Calculated properties

Within PBEsol, Pt incorporated on the Ni sublattice (PtNi) (site 3 of 3) in CoNi4O8 (C2/m, monoclinic) (on 1 of 8 sublattice sites) (remark: doubtful: the cell isn't fully relaxed) is found to have a substitution energy of 1.35 eV.

SnZn2HgS4 (P-42m, tetragonal) was studied in N12, where its E_f equals -0.36 eV atom⁻¹.

Within HSEsol, a sheet of TaW2S3Se3 (Cm) (3 layers) (remark: doubtful) is found to have a work function Φ of 5.48 eV.

The (010) surface of BeZnTe2 (Pmc21) (7.1 Å film) was studied in mTASK, where its calculated band gap equals 3.24 eV.